the reaction CHCCH* → CHC* + CH* on Si-terminated TaSi2(10-12)
functional: RPBE//rev-vdW-DF2
remark: the surface itself rearranges
reaction barrier measured from the adsorbed reactant: 1.22 eV

the reaction RuH2(PF3)* → RuH(PF3)* + H* on Ru/Si-terminated CsCl-type RuSi(110)
functional: RPBE//rev-vdW-DF2
reaction barrier measured from the adsorbed reactant: 0.59 eV

the reaction MoOCl2* → MoCl2* + O* on Mo(111)
functional: r2SCAN+rVV10//rev-vdW-DF2
remark: the same calculation in rev-vdW-DF2 missed its lab check
reaction barrier measured from the adsorbed reactant: 0.78 eV

dissociation of adsorbed cyclo[CCHCHCHCH] into cyclo[CCCHCHCH]* and H* on Al/Co-terminated CoAl(110)
functional: optB88-vdW//rev-vdW-DF2
remark: the same calculation in rev-vdW-DF2 missed its lab check
reaction barrier measured from the adsorbed reactant: 0.46 eV

H atom transfer from adsorbed CH2OH to the Si-terminated Mo3Si(110) surface, leaving CHOH*
functional: rev-vdW-DF2
remark: this method missed its lab check
reaction barrier measured from the adsorbed reactant: 0.94 eV

the reaction Ni(Me-amd)* → Ni* + Me-amd* on Ni(111), Me-amd: N,N'-dimethylacetamidinate
functional: optB88-vdW//rev-vdW-DF2
remark: the same calculation in rev-vdW-DF2 missed its lab check
reaction barrier measured from the adsorbed reactant: 0.40 eV

dissociation step H2(a) → 2 H(a) over Rh(111) with a Cp ligand density of 1.3 nm⁻², 1.57 nm² cell
functional: RPBE//rev-vdW-DF2
remark: it may split as it lands
reaction barrier measured from the adsorbed reactant: 0.01 eV

reaction Ru(C2H5)Cp(CO)2* → Ru(C2H4)Cp(CO)2* + H* on Ru(0001) precovered with 10.1 O per nm², 1.59 nm² cell
functional: optB88-vdW//rev-vdW-DF2
remark: the same calculation in rev-vdW-DF2 missed its lab check on clean surfaces' barriers
reaction barrier measured from the adsorbed reactant: 0.63 eV

reaction iPr-amd* → CH3CH(CH2)NC(CH3)NCH(CH3)CH3* + H* on Al-terminated θ-CuAl2(001), iPr-amd: N,N'-diisopropylacetamidinate
functional: r2SCAN+rVV10//rev-vdW-DF2
remark: the same calculation in rev-vdW-DF2 missed its lab check
reaction barrier measured from the adsorbed reactant: 1.40 eV

dissociation of adsorbed CHNH into adsorbed CNH and H on Ni/Si-terminated NiSi(010) (b < a < c setting)
functional: r2SCAN+rVV10//rev-vdW-DF2
remark: the same calculation in rev-vdW-DF2 missed its lab check
reaction barrier measured from the adsorbed reactant: 1.32 eV

Al(CH3)2ClI* -> Al(CH3)2I* + Cl* on γ-TiAl(110) with Al termination
functional: RPBE//rev-vdW-DF2
remark: a lower path, on which other bonds change too, may exist; a reactant or product has no intact minimum; further bonds break past the saddle
reaction barrier measured from the adsorbed reactant: 0.90 eV

H atom transfer from adsorbed SiH3F to the Si-terminated CoSi2(111) surface, leaving SiH2F*
functional: rev-vdW-DF2
remark: this method missed its lab check
reaction barrier measured from the adsorbed reactant: 0.45 eV
energy of the activated complex relative to the reactant in the gas phase: 0.19 eV

Al(C2H5)F* → AlF* + C2H5* on Al-terminated Al3Ta(110)
functional: r2SCAN+rVV10//rev-vdW-DF2
remark: the same calculation in rev-vdW-DF2 missed its lab check; the saddle has no imaginary mode on a rigid slab; the saddle is mainly another motion than the bond's breaking
reaction barrier measured from the adsorbed reactant: 1.13 eV

dissociation step *cyclo[C(CH2CH3)(SiI3)CHCHCHCH] → *C5H4Et + *SiI3 on IrSi(011) (Si-terminated, axes b < a < c)
functional: optB88-vdW//rev-vdW-DF2
remark: the same calculation in rev-vdW-DF2 missed its lab check
reaction barrier measured from the adsorbed reactant: 0.98 eV
energy of the activated complex relative to the reactant in the gas phase: -0.89 eV

reaction Mo((CH3)3CN)2(N(CH3)2)* → Mo((CH3)3CN)(N(CH3)2)* + (CH3)3CN* on Si-terminated tetragonal MoSi2(112)
functional: RPBE//rev-vdW-DF2
remark: a lower path, on which other bonds change too, may exist
reaction barrier measured from the adsorbed reactant: 0.92 eV

cyclo[C(CH2CH3)CH2CH2CH2CH2]* -> cyclo[C(CH2CH3)CH2CH2CH2CH]* + H* on Si-terminated NiSi2(111)
functional: r2SCAN+rVV10//rev-vdW-DF2
remark: the same calculation in rev-vdW-DF2 missed its lab check
reaction barrier measured from the adsorbed reactant: 1.56 eV

H scission step BH2OC(CH3)(CHC(CH3)(O))* → BHOC(CH3)(CHC(CH3)(O))* + H* on the (0001) facet of Co
functional: rev-vdW-DF2
remark: this method missed its lab check
reaction barrier measured from the adsorbed reactant: 0.18 eV
energy of the activated complex relative to the reactant in the gas phase: -1.47 eV

surface decomposition of SiClF3* to SiClF2* + F* on the Si termination of TiSi2(111) in the C54 phase
functional: RPBE//rev-vdW-DF2
remark: DFT didn't follow the whole path; the reactant is unbound in this method, so this means little
reaction barrier measured from the adsorbed reactant: 1.08 eV

the reaction CH3NCH* → CH3* + HCN* on Si/Ti-terminated Ti5Si3(0001)
functional: optB88-vdW//rev-vdW-DF2
remark: the same calculation in rev-vdW-DF2 missed its lab check; the program warned about an electronic state
reaction barrier measured from the adsorbed reactant: 1.08 eV

reaction C6H6* → cyclo[CCHCHCHCHCH]* + H* on N/Ti-terminated TiN(100)
functional: r2SCAN+rVV10//rev-vdW-DF2
remark: the same calculation in rev-vdW-DF2 missed its lab check
reaction barrier measured from the adsorbed reactant: 1.57 eV
energy of the activated complex relative to the reactant in the gas phase: 0.79 eV

surface dissociation step CH3I* + * → CH3* + I* on Al/Ni-terminated NiAl(110)
functional: rev-vdW-DF2
remark: this method missed its lab check
reaction barrier measured from the adsorbed reactant: 0.52 eV
energy of the activated complex relative to the reactant in the gas phase: 0.03 eV

surface step [Al(C2H5)2(acac)]_ads → [Al(C2H5)2]_ads + [acac]_ads on the Al/Rh-terminated (110) facet of RhAl, acac: acetylacetonate
functional: RPBE//rev-vdW-DF2
remark: only an estimate, as no saddle converged; the reactant is unbound in this method, so this means little
reaction barrier measured from the adsorbed reactant: 1.08 eV

the reaction O3* → O2* + O* on Cu(111)
functional: optB88-vdW//rev-vdW-DF2
remark: the same calculation in rev-vdW-DF2 missed its lab check; it probably has a faster way to split
reaction barrier measured from the adsorbed reactant: 0.03 eV
energy of the activated complex relative to the reactant in the gas phase: -2.52 eV

the reaction CH3NCH2CHN(CH2)CH3* → CH3N(CH2)CHCHNCH3* + H* on Co/Si-terminated CoSi(100)
functional: optB88-vdW//rev-vdW-DF2
remark: the same calculation in rev-vdW-DF2 missed its lab check
reaction barrier measured from the adsorbed reactant: 1.12 eV

H atom transfer from adsorbed CHNH2 to the Al-terminated RuAl(100) surface, leaving CNH2*
functional: RPBE//rev-vdW-DF2
reaction barrier measured from the adsorbed reactant: 1.10 eV

decomposition of adsorbed Ir(CH2CHCH2)3 to adsorbed Ir(CH2CHCH2)2 and adsorbed CH2CHCH2 on the Ir(111) surface
functional: r2SCAN+rVV10//rev-vdW-DF2
remark: the same calculation in rev-vdW-DF2 missed its lab check; only an estimate, as no saddle converged
reaction barrier measured from the adsorbed reactant: 0.01 eV
energy of the activated complex relative to the reactant in the gas phase: -1.70 eV

H atom transfer from adsorbed Mo(OH) to the Si-terminated Mo5Si3(110) surface, leaving MoO*
functional: optB88-vdW//rev-vdW-DF2
remark: the same calculation in rev-vdW-DF2 missed its lab check; the barrier may be too low, as DFT didn't follow the whole path
reaction barrier measured from the adsorbed reactant: 1.12 eV